Computed values

Calculations on tetragonal Pb1 Si1 Sn2 in I4̄2d (+2% uniaxial strain along [110], other dimensions held) with DFT-r2SCAN (remark: without LO-TO splitting) yield a top optical phonon of 314 cm-1.
Calculations on trigonal Cs6 O1 Po2 in P3̄m1 with DFT-PBEsol (remark: without LO-TO splitting) yield a top optical phonon of 212 cm-1.
With PET-OMAD-S (machine-learned potential), we obtain for InGa5Al2As8 in R3m (remark: without LO-TO splitting) a top optical phonon of 361 cm-1.
Calculations on tetragonal Bi1 Cd1 Cs1 in P4/nmm (+3.6% shear strain between [100] and [001]) with DFT-PBEsol (remark: without LO-TO splitting) yield a top optical phonon of 121 cm-1.
With DFT (LDA), we obtain for Ni2CuIn in P4/mmm (remark: without LO-TO splitting) a top optical phonon of 261 cm-1.
Calculations on cubic Cu1 In1 Y2 in Fm3̄m with DFT-HSE06 (remark: without LO-TO splitting) yield a top optical phonon of 152 cm-1.
Calculations on hexagonal N3 Ta2 W1 in P6̄2c with PET-OMat-S (machine-learned potential) (remark: without LO-TO splitting) yield a top optical phonon of 679 cm-1.
Calculations on orthorhombic Rh1 V1 in Cmmm (+1.6% uniaxial strain along [001]) with GAM (remark: without LO-TO splitting) yield a top optical phonon of 292 cm-1.
With DFT-HSE06, we obtain for tetragonal CoSi₂ (cobalt disilicide) in I4/mcm (remark: without LO-TO splitting) a top optical phonon of 444 cm-1.
With DFT-HSE06, we obtain for hexagonal Cu2 Ni1 Sn2 in P6̄m2 (on the lattice of PdCu2Sn2) (remark: without LO-TO splitting) a top optical phonon of 187 cm-1.
With DFT-HSE06, we obtain for tetragonal Cu1 F1 Sb1 Sr1 in P4/nmm (remark: without LO-TO splitting) a top optical phonon of 299 cm-1.
Calculations on MoSi2-type Au₂Al in I4/mmm (+1.6% uniaxial strain along [110]) with DFT-r2SCAN (remark: without LO-TO splitting) yield a top optical phonon of 202 cm-1.
Calculations on orthorhombic Fe1 Ga1 In1 Mn1 in Pmmm (-3% biaxial strain in the (010) plane) with DFT-HSE06 (remark: without LO-TO splitting) yield a top optical phonon of 231 cm-1.
With PET-MAD-S 1.6+D3(BJ) (machine-learned potential), we obtain for tetragonal ordered Mg₀.₂₅Cd₀.₂₅Zn₀.₅O in P4̄2m (remark: without LO-TO splitting) a top optical phonon of 532 cm-1.
With DFT-HSE06, we obtain for cubic Ca1 Ir2 La1 in Fm3̄m (remark: without LO-TO splitting) a top optical phonon of 222 cm-1.
Calculations on tetragonal Mo1 Nb1 Ti1 Zn1 in P4mm (-1% uniaxial strain along [001]) with DFT-PBEsol (remark: without LO-TO splitting) yield a top optical phonon of 279 cm-1.
Calculations on rhombohedral Cd1 Te6 Zn5 in R3m with PET-OMat-S+D3(BJ) (machine-learned potential) (remark: without LO-TO splitting) yield a top optical phonon of 200 cm-1.
With GFN1-xTB (tight binding), we obtain for tetragonal Al8 N1 P7 in P4̄m2 (remark: without LO-TO splitting) a top optical phonon of 408 cm-1.
With DFT-r2SCAN, we obtain for tetragonal Ru2 Ta1 V1 in P4/mmm (remark: without LO-TO splitting) a top optical phonon of 246 cm-1.
With DFT-r2SCAN, we obtain for hcp gold (+1% uniaxial strain along [11-20], other dimensions held) (remark: without LO-TO splitting) a top optical phonon of 131 cm-1.
Calculations on cubic Al3 Cu1 in Pm3̄n with PET-OMAD-S (machine-learned potential) (remark: without LO-TO splitting) yield a top optical phonon of 513 cm-1.
Calculations on Sr2Ca2Mg2P2BiSb in Cm with PET-OMAD-S (machine-learned potential) (remark: without LO-TO splitting) yield a top optical phonon of 310 cm-1.
With DFT-PBEsol, we obtain for Nb5Cr in Cmmm (at 20 GPa) (remark: without LO-TO splitting) a top optical phonon of 283 cm-1.
Calculations on hexagonal Hf1 S4 V1 in P6̄m2 (on the lattice of WHfS4) with rVV10 (remark: without LO-TO splitting) yield a top optical phonon of 373 cm-1.